Computed values

Within DFT-r2SCAN, the Ga_Cu defect in CuBC₄N₄ (P4̄3m) (1 in 4) is found to have a net μ_spin per cell of 2 μ_B and a largest local spin magnetic moment μ_spin of 0.089 μ_B.